SrRuGe3 in I4mm, Ru-site Os (Os(Ru)), 1 of 5 replaced / r²SCAN / substitution energy 0.52 eV
PtIn2 in Fm-3m, Co substituting for Pt, 1 in 8 / r²SCAN / substitution energy 2.24 eV
Ca5Ir3O12 in P-62m, Ir-site Sn (Sn(Ir)), 1 of 6 replaced / GGA-PBEsol / substitution energy -2.27 eV
brownmillerite Ba2In2O5, In-site Al (Al(In)) (4-fold site), 1 of 8 replaced / MS-PBEl (remark: doubtful: it includes the strain energy of another functional's geometry) / substitution energy -3.89 eV
B2 OsSi, Os-site Cu (Cu(Os)), 1 of 16 replaced / HSE06 / substitution energy 2.64 eV
HgMgSeTe in R3m, Hg-site Cu (Cu(Hg)), 1 of 7 replaced / GGA-PBEsol / substitution energy 0.85 eV
rock-salt PbTe in Fm-3m, Pb-site Nb (Nb(Pb)), 1 of 16 replaced / r²SCAN (remark: doubtful) / substitution energy 1.70 eV
D0c Pt3Al, Pt-site Ge (Ge(Pt)) (site 1 of 2), 1 of 24 replaced / HSE06 / substitution energy -0.28 eV
VNi2Zn in P4/mmm, Zn-site Al (Al(Zn)), 1 of 8 replaced / AM05 (remark: doubtful: it includes the strain energy of another functional's geometry) / substitution energy -0.64 eV
K2Al2O3F2 in C2/m, O-site S (S(O)) (4-fold site), 1 of 12 replaced / GGA-PBEsol / substitution energy 3.06 eV
C15 TaCo2, Co-site Al (Al(Co)), 1 of 16 replaced / HSE06 (remark: doubtful: the cells may be in different spin or electronic states, so their differences needn't come from the stated change) / substitution energy -1.66 eV
HfTaV2Ge2 in P4mm, Hf-site Ti (Ti(Hf)), 1 of 4 replaced / HSE06 / substitution energy 0.18 eV
TiNiCuZn in F-43m, Cu-site Fe (Fe(Cu)), 1 of 8 replaced / HSE06 / substitution energy 0.59 eV
Rh3Sn in I4/mmm, Sn-site Cd (Cd(Sn)), 1 of 8 replaced / r²SCAN / substitution energy 1.08 eV
AuCuSn2 in P3m1, In substituting for Sn (site 4 of 8), 1 in 24 / SOGGA (remark: doubtful: it includes the strain energy of another functional's geometry) / substitution energy 0.06 eV
Cr3Si-type Nb3Pt, Pt-site vanadium, 1 of 8 replaced / GGA-PBEsol / substitution energy 1.19 eV